{"formula": "La1 P1 Te1", "sg": "No. 62", "xc": "r2SCAN+rVV10", "band-gap shift per unit pressure [meV/GPa]": -23.3, "computed derivative of the band gap with respect to ln V [eV]": 1.27, "computed volume deformation potential of the minimum direct band gap [eV]": -0.15, "B [GPa]": 54.3}
{"formula": "Cu5Au6Al", "sg": "P2/m", "xc": "DFT (r2SCAN)", "mean atomic volume [Å³ per atom]": 14.7}